DFT results

| Compound | Symmetry | Case | Functional | Remark | Density of states N(E) averaged over approximately E<sub>F</sub> ± 0.2 eV [states/eV per atom] |
|---|---|---|---|---|---|
| AuCu(110) slab | Pm-3m | 8.6 Å thick | rev-vdW-DF2 | doubtful | 0.292 |